formula  space group  system  experiment  theory  remark  result
C4H12F4O2Se2Sn2  P-1  -2.4% axial strain in the [100] direction  -  r²SCAN+D3(BJ)-ATM  -  harmonic mean of the directional hole effective masses 2.441 m_0
Ca3GeO5  P-43m  -0.5% biaxial strain in the (001) plane  -  DFT (r2SCAN)  -  theoretical band-gap energy 3.07 eV
Sr3V2Se7  I4/mmm  -  -  GAM  -  electronic density of states near the Fermi level (within about 0.4 eV) 0.700 states/eV per atom; spin polarization P close to the Fermi level 74.33 %; largest local magnetic moment (spin contribution) 1.764 Bohr magnetons
TaIr2  Fd-3m  on the lattice of TaCo2  -  DFT (r2SCAN)  -  electronic density of states near the Fermi level (within about 0.2 eV) 0.830 states/eV per atom; G_Hill 288.8 GPa; VRH Young's modulus 768.8 GPa; C11 1049 GPa; C12 614.1 GPa; C44 349.0 GPa
FePt12In3  P4/mmm  -  -  DFT-PBEsol  -  C13 196.7 GPa; C33 308.8 GPa; C44 94.95 GPa; largest local magnetic moment (spin contribution) 3.342 Bohr magnetons; Poisson's ratio νH in the Hill approximation 0.353; vL (polycrystal) 4.293 km/s
Fe5Si  P-3m1  -1% equibiaxial strain in (0001)  -  DFT-PBEsol  -  average volume per atom 10.6 Å³/atom
MgAl2GeO6  P-3m1  -  -  HSE06+D3(BJ)  -  theoretical band-gap energy 1.58 eV
Ca3RhCu  P21/m  +0.8% biaxial strain in the (100) plane  -  DFT-PBEsol  doubtful  electronic density of states near the Fermi level (within about 0.2 eV) 0.363 states/eV per atom
Mo4Nb  I4/m  -  -  PET-OMat-S (machine-learned potential)  -  lowest q = 0 optical phonon frequency ν_opt (minus sign if imaginary) 158.8 cm⁻¹
NiPt  Pmma  -  NiPt (disordered, Fm-3m): saturation moment per atom 0.25 μB (disordered, vibrating sample magnetometer)  DFT-PBEsol  -  magnetic moment per atom 0.50 Bohr magnetons per atom
Co4PtCu4  I4/mmm  -  -  MACE-MPA-0 (machine-learned potential)  -  C44 106.6 GPa; Poisson's ratio νH in the Hill approximation 0.311; vL (polycrystal) 4.951 km/s; polycrystalline shear wave velocity 2.592 km/s; Debye temperature from elastic constants 376.4 K
Ca2Pt2Zn  Immm  -  -  DFT-PBEsol  -  bulk elastic modulus 89 GPa